Calculated properties

Calculations on InCp adsorbed on bare β-Ga2O3(010) (molecularly adsorbed at 0.73 per nm²) with HSE06-D3//r2SCAN+rVV10 (remark: not checked against measurements; partly dissociated, with a bond stretched by over 18%; the surface is metastable, as it has a lower form) yield a ΔE_ads (negative means binding) of -2.40 eV. Calculations on octafluorocyclobutane adsorbed on bare monoclinic ZrO2(-111) (molecularly adsorbed at 0.75 per nm²) with rev-vdW-DF2//r2SCAN+rVV10 (remark: not checked against measurements) yield a ΔE_ads (negative means binding) of -0.42 eV. Calculations on the B₂H₆/α-Al₂O₃(0001) adsorption system, bare surface (molecularly adsorbed at 0.73 per nm²) with ωB97M-V//r2SCAN+rVV10 (remark: not checked against measurements) yield a ΔE_ads (negative means binding) of -0.63 eV. With rev-vdW-DF2, we obtain for NH₃ on C₂H₅-precovered Ru(101̄5) (5.9 C₂H₅/nm²) (1.35 nm² of surface per periodic cell) (remark: this method missed its lab check on clean surfaces; the layer has a lower arrangement that the search missed; the search may have missed a lower arrangement of the layer) a binding energy to the surface (negative if bound) of -0.77 eV and a change in adsorbate binding energy from the clean surface (positive = weakened, negative = strengthened) of 0.57 eV. Calculations on NH3 adsorbed on Si0.5Ge0.5(100)-(2×1), with one H on each dimer atom (coverage 0.82 per nm², intact) with RPBE-D3//r2SCAN+rVV10 (remark: not checked against measurements; one random arrangement of the alloy) yield a ΔE_ads (negative means binding) of -0.24 eV. With HSE06-D3//r2SCAN+rVV10, we obtain for HBr on the chlorinated monoclinic HfO₂ (1̄11) surface (Cl: 2.3 terminal, 6.9 bridging per nm²) (molecularly adsorbed at 0.76 per nm²) (remark: not checked against measurements) a ΔE_ads (negative means binding) of -0.35 eV. Calculations on the SF₆ + clean bixbyite Y₂O₃(111) system (molecularly adsorbed at 0.52 per nm²) with RPBE-D3//r2SCAN+rVV10 (remark: not checked against measurements; at best metastable, as a reacted form is lower in r2SCAN+rVV10) yield a ΔE_ads (negative means binding) of -0.28 eV. Calculations on SiCl₄ adsorbed on CH₃-terminated Si(111), with one CH₃ on each top Si atom (molecularly adsorbed at 0.87 per nm²) with RPA@PBEsol//r2SCAN+rVV10 (remark: not checked against measurements) yield a ΔE_ads (negative means binding) of -0.24 eV. Calculations on AlMe3 adsorbed on GaAs(110), with one OH on each top Ga and one H on each top As (coverage 0.74 per nm², intact) with ωB97M-V//r2SCAN+rVV10 (remark: not checked against measurements; counts from the monomer, though the vapour can be largely dimers; the surface is metastable, as it has a lower form; at best metastable, as a reacted form is lower in r2SCAN+rVV10) yield a ΔE_ads (negative means binding) of -1.56 eV. With r2SCAN+rVV10, we obtain for NO adsorbate on the clean (110) surface of molybdenum (molecularly adsorbed at 0.89 per nm²) (remark: this method missed its lab check) a ΔE_ads (negative means binding) of -3.96 eV. Calculations on InEt3 adsorbed on hydroxylated wurtzite ZnO(0001), with 5.6 bridging OH per nm² (coverage 0.92 per nm², intact) with ωB97M-V//r2SCAN+rVV10 (remark: not checked against measurements; the slab has an unscreened polarization field; at best metastable, as a reacted form is lower in r2SCAN+rVV10; a bond of the surface opens) yield a ΔE_ads (negative means binding) of -1.82 eV. With rev-vdW-DF2//r2SCAN+rVV10, we obtain for RuCpEt(CO)2 adsorbed on bare Cu2O(111) (molecularly adsorbed at 0.81 per nm²) (remark: not checked against measurements; the surface is metastable, as it has a lower form) a ΔE_ads (negative means binding) of -1.15 eV. With RPA@PBEsol//r2SCAN+rVV10, we obtain for HfCl₄ on O-precovered W(110) (half monolayer, threefold hollows, 2×1 periodicity) (molecularly adsorbed at 0.88 per nm²) (remark: not checked against measurements; partly dissociated, with a bond stretched by over 18%; at best metastable, as a reacted form is lower in r2SCAN+rVV10) a ΔE_ads (negative means binding) of -1.99 eV. With RPBE-D3//r2SCAN+rVV10, we obtain for SiMe3(OMe) adsorbed on α-cristobalite SiO2(101) with 2.4 OSiMe3 and 2.4 OH per nm² (molecularly adsorbed at 0.61 per nm²) (remark: not checked against measurements; distant slab atoms move, so it may depend on the cell's size; one of several forms of this termination) a ΔE_ads (negative means binding) of -0.55 eV. Calculations on Ni(acac)2 adsorbed on Al/Ni-terminated NiAl(110) (acac: acetylacetonate) with RPBE//rev-vdW-DF2 (remark: the same calculation in rev-vdW-DF2 missed its lab check) yield a binding energy to the surface (negative if bound) of 0.06 eV and a formation energy relative to Ni(s), CH₄(g), H₂O(g) and H₂(g) of 12.92 eV. With ωB97M-V//r2SCAN+rVV10, we obtain for HfCl4 adsorbed on amorphous Si3N4 with 4.3 NH2 and 4.3 NH per nm² (coverage 0.86 per nm², intact) (remark: not checked against measurements; one small patch, and a learned potential made the glass; the surface is metastable, as it has a lower form) a ΔE_ads (negative means binding) of -2.29 eV. With ωB97M-V//r2SCAN+rVV10, we obtain for pyrrole adsorbed on diamond(100)-(2×1), with one H on each dimer atom (molecularly adsorbed at 0.99 per nm²) (remark: not checked against measurements) a ΔE_ads (negative means binding) of -0.44 eV. With optB88-vdW//rev-vdW-DF2, we obtain for SiHBr3 adsorbed on Mo/Si-terminated tetragonal MoSi2(110) (remark: the same calculation in rev-vdW-DF2 missed its lab check) a binding energy to the surface (negative if bound) of -2.43 eV and a ΔEf (vs. HBr(g), SiH₄(g), H₂(g)) of -4.79 eV. Calculations on Rh(acac)(CO)2 adsorbed on Rh(111) precovered with 5.7 NH per nm² (1.57 nm² cell, acac: acetylacetonate) with r2SCAN+rVV10//rev-vdW-DF2 (remark: the same calculation in rev-vdW-DF2 missed its lab check on clean surfaces; the slab's lower magnetic state isn't used) yield a binding energy to the surface (negative if bound) of -2.94 eV and a change in adsorbate binding energy from the clean surface (positive = weakened, negative = strengthened) of 1.01 eV. Calculations on hexafluorobutadiene adsorbed on amorphous InGaZnO4 with 6.9 OH per nm² (coverage 0.86 per nm², intact) with rev-vdW-DF2//r2SCAN+rVV10 (remark: not checked against measurements; electrons probably enter the slab's conduction band, so it's sensitive to the cell and method; a lower structure may have been missed; one small patch, and a learned potential made the glass; the surface is metastable, as it has a lower form; a bond of the surface opens) yield a ΔE_ads (negative means binding) of -2.10 eV. With rev-vdW-DF2, we obtain for atomic fluorine adsorbed on the clean (100) facet of Cu (θ = 0.99 nm⁻²) (remark: the same calculation in r2SCAN+rVV10 missed its lab check) a ΔE_ads (negative means binding) of -4.21 eV and an E_ads (vs. ½ F₂) of -3.03 eV. Calculations on AlMe3 adsorbed on amorphous Si2N2O with 1.7 NH2, 3.4 OH and 3.4 NH per nm² (molecularly adsorbed at 0.85 per nm²) with HSE06-D3//r2SCAN+rVV10 (remark: not checked against measurements; one small patch, and a learned potential made the glass; counts from the monomer, though the vapour can be largely dimers; the surface is metastable, as it has a lower form) yield a ΔE_ads (negative means binding) of -1.47 eV. With vdW-DF2, we obtain for HNMe2 adsorbed on Co(0001), with a full layer of H in fcc hollows (molecularly adsorbed at 1.19 per nm²) (remark: not checked against measurements; at best metastable, as a reacted form is lower in r2SCAN+rVV10) a ΔE_ads (negative means binding) of -0.39 eV. With CCSD(T)-corrected RPA+rSE//r2SCAN+rVV10, we obtain for AlMe2Cl adsorbed on a free monolayer of h-BN (molecularly adsorbed at 0.74 per nm²) (remark: not checked against measurements; counts from the monomer, though the vapour can be largely dimers) a ΔE_ads (negative means binding) of -0.53 eV.